Calculated properties

formula; space group; system; theory; volume per atom [Å³/atom]
ScAl3O6; R3; +3.6% uniaxial strain along [0001]; r²SCAN; 9.4